Fe$_{2}$Pd$_{8}$Ag intermetallic, slab cut parallel to the (100) plane, ~13 Å thick, indexed on the ordered crystal's axes, outermost Fe replaced by Mn by PBEsol → work function φ 4.45 eV
Ca2W2N5 in C2/m, (001) surface, 11.4 Å film by r2SCAN+D3(BJ) → work function φ 2.72 eV
LaIrSn$_{3}$ intermetallic in I4mm, (100)-oriented surface, d$_{slab}$ = 7.1 Å by PBEsol → work function φ 4.16 eV
CoSn$_{4}$ intermetallic in Ccce, (010)-oriented surface, d$_{slab}$ = 23.0 Å by r²SCAN (remark: doubtful: this method may have relaxed the cell to another structure than the given one) → work function φ 4.54 eV
δ′-dititanium nitride(101) slab in I4$_{1}$/amd, d$_{slab}$ = 14.9 Å by r²SCAN → work function φ 2.80 eV
LaGa$_{2}$Al$_{4}$ intermetallic in Cmmm, (100)-oriented surface, d$_{slab}$ = 6.3 Å by r²SCAN → work function φ 3.98 eV
Ba$_{2}$Au intermetallic in I4/mcm, (100)-oriented surface, d$_{slab}$ = 11.8 Å by HSEsol → work function φ 2.29 eV
Al$_{2}$CuPd$_{2}$Y$_{3}$Mg(110) slab in Amm2, d$_{slab}$ = 7.5 Å by HSE06 → work function φ 3.24 eV
ordered Hf$_{0.5}$Zr$_{0.5}$S$_{1.25}$Te$_{0.75}$, As-on-S substitution (AsS) (site 3 of 5) in a sheet, on 1 of 15 sublattice sites by HSE06 → work function φ 5.67 eV
AlB$_{2}$ (aluminium diboride), slab cut parallel to the (10-11) plane, around 10 angstroms thick, outermost aluminum swapped out for manganese by LDA → work function φ 4.90 eV
Ti$_{4}$Pd$_{4}$Au$_{3}$ intermetallic in I4/mmm, (001)-oriented surface, d$_{slab}$ = 15.7 Å by r²SCAN → work function φ 4.87 eV
ZrTa$_{2}$C$_{3}$ (zirconium tantalum carbide) in I4/mmm, (001)-oriented surface, d$_{slab}$ = 20.3 Å by LDA → work function φ 4.07 eV
MgZn2-type Cd$_{2}$Ca(10-10) slab, d$_{slab}$ = 5.1 Å by r2SCAN+SOC → work function φ 3.05 eV
UAsS(100) slab in P4/nmm, d$_{slab}$ = 7.6 Å by r²SCAN → work function φ 4.13 eV
BaMgAuGa$_{2}$ intermetallic in Imm2, (010)-oriented surface, d$_{slab}$ = 11.4 Å by optB88-vdW → work function φ 3.61 eV
BaPdInSn2 in I4mm, (100) surface, 9.7 Å film by HSE06 → work function φ 3.56 eV
Y2IrIn in P4/mmm, (110) surface, 12.1 Å film by HSE06 → work function φ 3.53 eV
Sc$_{2}$HfPd$_{3}$Ge$_{3}$ (scandium hafnium palladium germanide) in Amm2, (110)-oriented surface, d$_{slab}$ = 7.3 Å by HSE06 → work function φ 4.34 eV
Sr$_{2}$Ni$_{3}$ intermetallic, slab cut parallel to the (100) plane, around 8 angstroms thick, outermost strontium swapped out for calcium by PBEsol → work function φ 3.23 eV
Ti5In2Sb in I4/mmm, (100) surface, 8.3 Å film by HSE06 → work function φ 4.17 eV
Y3FeAl3Sn2 in P-62m, (10-10) surface, 12.4 Å film by mBEEF → work function φ 3.40 eV
Ca$_{3}$PtAl$_{3}$Sn$_{2}$ intermetallic in P-62m, (10-10)-oriented surface, d$_{slab}$ = 6.3 Å by vdW-DF3-opt1 → work function φ 3.69 eV
ZrNbMn$_{2}$ intermetallic in Fm-3m, (110)-oriented surface, d$_{slab}$ = 8.7 Å by HSE06 → work function φ 4.04 eV
rutile-type PdF2 in P42/mnm, (001) surface, 6.9 Å film by r²SCAN → work function φ 5.34 eV
Sr2Ga3 in Cmcm, (001) surface, 6.5 Å film by HSE06 → work function φ 2.88 eV
SrIrRh2Ga4 in R-3m, (10-10) surface, 6.1 Å film by PBEsol → work function φ 3.93 eV
Nb$_{2}$Pt$_{3}$ intermetallic in Immm, (001)-oriented surface, d$_{slab}$ = 14.2 Å by PBEsol → work function φ 5.31 eV
BaLaAu$_{4}$ intermetallic, slab cut parallel to the (11-20) plane, ~7 Å thick, indexed on the ordered crystal's axes, outermost Au replaced by Cu by HSE06 → work function φ 3.01 eV
AlSnS$_{2}$ (aluminum tin sulfide) in I4/mcm, (100)-oriented surface, d$_{slab}$ = 11.7 Å by PBEsol (remark: doubtful) → work function φ 4.23 eV
CaPtCuGa$_{2}$ intermetallic in P4/nmm, (100)-oriented surface, d$_{slab}$ = 4.3 Å by PBEsol → work function φ 3.28 eV
Mg4La2PtAg in Amm2, (110) surface, 3.9 Å film by vdW-DF2 → work function φ 2.34 eV
PdNb$_{2}$Te$_{6}$ (palladium niobium telluride), Sn-on-Nb substitution (SnNb) in a sheet, on 1 of 6 sublattice sites by PBEsol → work function φ 4.58 eV